DFT results

compound & case & theory & remark & mean absolute ¹¹⁵In NQCC (C_Q) over all In nuclei [MHz] & mean absolute ¹¹⁵In C_Q of the 6 InO5 sites [MHz] \\
\hline
a-In–Ga–Zn–O with cation ratio In:Ga:Zn = 1:3:6 & 7 In atoms, undefected host, quenched structure no. 8 & LAK on r2SCAN geometries & such values missed their lab check, which had only other elements; a learned potential made the glass & 216 & 221 \\